DFT results

We ran PBE+D3(BJ) on H16AsP3F4 [Cm, No. 8] and found that its volume is 23.4 Å³ per atom.
We ran PBEsol on FeB-type TiSi [Pnma] and found that its volume is 14.5 Å³ per atom.
We ran PET-OMat-S (machine-learned potential) on InAl3Y2N6 [C2/m, No. 12] and found that its volume is 11.2 Å³ per atom.
When Ca6SiGeO2 [Imm2, No. 44] is calculated with PBEsol, the volume is 20.4 Å³ per atom.